DFT results

Task: estimate the PBE0-D4//rev-vdW-DF2 result for solid Pt(C10H5F7NO)2 (C10H5F7NO has SMILES [O-]C(=Cc1ccccn1)C(F)(F)C(F)(F)C(F)(F)F) (molecular crystal, space group P21/c, 2 formula units per primitive cell, hypothetical packing copied from the Pd analogue) (remark: the same calculation in rev-vdW-DF2 missed its lab check on differences between like compounds).
Answer: ΔE_sub (static, no vibrations) 152.1 kJ mol⁻¹, Δ_subH at 298 K (approximated by static Δ_subE − 2RT) 147.1 kJ mol⁻¹ and D4 dispersion correction to the static sublimation energy 171.8 kJ mol⁻¹

Q: What does transition-state theory on HSE06-D3(BJ)//r2SCAN+rVV10 give for the reaction C2H5S* → C2H4 + S* + H* at a full inhibitor layer of ethanethiol (bound by EtSH + OH* → C2H5S* + H2O; 4.5 per nm²) on amorphous Al₂O₃ with 7.2 OH/nm² (1.11 nm² supercell) (remark: r2SCAN+rVV10 missed its lab check on layers' densities and losses; one patch of a glass that a learned potential made; the slab has a lower form; with estimated vibrations)?
A: The base-10 logarithm of the forward rate constant in s⁻¹ at 250 °C is -9.7.